Simulation summary

We ran r2SCAN ΔSCF on an In atom (with a share of the trapped electrons; neighbours O at 2.11, 2.16, 2.20 and 2.21 Å; nearest metal In at 2.71 Å; 2.74 Å from the defect) at interstitial H (charge -1; as a hydroxyl; nearest metals Zn at 2.4 Å, Zn at 2.7 Å, In at 2.7 Å, In at 2.9 Å and In at 2.9 Å) in amorphous multicomponent oxide with In, Ga and Zn cations in a mole ratio of 3:1:1 (remark: not checked against measurements; a learned potential made the glass; metals trap two of the electrons, and in HSE06 such forms are almost never as stable as charge +1; includes a lasting rearrangement of the glass; without the cell's charged background, about 0.2 eV higher per unit of positive charge) and found that its indium 3d core-level binding energy minus its mean value in the film without defects is -0.12 eV.